1. Pd4V3 (P6/mmm, #191), neutral antisite vanadium on the palladium sublattice (14-fold site), Pd-rich limit, 28-atom supercell: HSE (remark: doubtful: it includes the strain energy of another functional's geometry) defect formation energy 1.14 eV
2. beta-ytterbium borate, silicon incorporated on the boron sublattice (Si_B), substitution level 1/8: DSH (remark: doubtful; 4f levels left out) calculated widest gap near the Fermi level 4.146 eV